HSE gives a Mn_{Ga}-B_{Ga} pair in alpha-gallium mononitride (charge +2, spin 1, about Cs symmetry, nucleus: Ga with 4 N at 1.93 to 2.01 Å, 3.18 Å from the atom with the most spin, mean of 2 alike) (remark: the isotropic part lacks core polarization) an isotropic ⁶⁹Ga hyperfine coupling a of 28.7 MHz and an axial ⁶⁹Ga hyperfine coupling b (A∥ = a + 2b) of 2.15 MHz.

r2SCAN on HSE06 geometries gives the Ir_{Ga} defect in monoclinic gallia (charge +1, spin 1/2, on the Ga site with 6 O at a mean 2.00 Å, about Cs symmetry, nucleus: Ga with 4 O at 1.82 to 1.91 Å, 3.36 Å from the atom with the most spin) (remark: the isotropic part lacks core polarization; in a test radical the isotropic part was over 25% off the all-electron value) an isotropic ⁶⁹Ga hyperfine coupling a of 37.4 MHz and an axial ⁶⁹Ga hyperfine coupling b (A∥ = a + 2b) of 3.31 MHz.